Within rVV10, an ultrathin sheet of ordered Al<sub>0.25</sub>In<sub>0.75</sub>Se (P1) (1L nanosheet) (remark: doubtful) is found to have an IP of 5.56 eV.